Calculated properties

We ran PET-OMAD-S (machine-learned potential) on Cd4SSe2Te (space group Cm) and found that its min. optical phonon freq. at Γ (imag. as negative) is 27.94 cm^-1.
When NaLuO2 (space group R-3m) is calculated with DFT-PBE, the min. optical phonon freq. at Γ (imag. as negative) is 124.4 cm^-1.
When Al4As3P (space group P-43m) is calculated with PET-OMAD-S (machine-learned potential), the min. optical phonon freq. at Γ (imag. as negative) is 89.01 cm^-1.
We ran DFT-PBE on SnGeSi6 (space group P-42m) (at 1.5 GPa) and found that its min. optical phonon freq. at Γ (imag. as negative) is 76.52 cm^-1.
We ran MACE-MPA-0 (machine-learned potential) on TiMoPt3Co3 (space group P-4m2) and found that its min. optical phonon freq. at Γ (imag. as negative) is 101.5 cm^-1.
When half-Heusler NbCoSb (space group F-43m) (ε_biax = +1.6% in the (001) plane) is calculated with DFT-PBEsol, the min. optical phonon freq. at Γ (imag. as negative) is 180.9 cm^-1.
We ran PET-OMAD-S (machine-learned potential) on Au3Cu4 (space group Imm2) and found that its min. optical phonon freq. at Γ (imag. as negative) is 49.75 cm^-1.
When Si (space group C2/m) (+3.6% uniaxial deformation along [100]) is calculated with DFT-PBEsol, the min. optical phonon freq. at Γ (imag. as negative) is 69.52 cm^-1.
We ran PET-MAD-S 1.6 (machine-learned potential) on Ge2SeTe (space group P4/mmm) (at 0.5 GPa) and found that its min. optical phonon freq. at Γ (imag. as negative) is -127.6 cm^-1.
When K5ClBr4 (space group I4/mmm) is calculated with DFT-PBE, the min. optical phonon freq. at Γ (imag. as negative) is 25.42 cm^-1.
When zincite (ZnO) is calculated with DFT-PBEsol, the min. optical phonon freq. at Γ (imag. as negative) is 94.25 cm^-1.
When PbTi2SnO6 (space group P4/mmm) (at 12 GPa) is calculated with SevenNet-l3i5 (machine-learned potential), the min. optical phonon freq. at Γ (imag. as negative) is -145.5 cm^-1.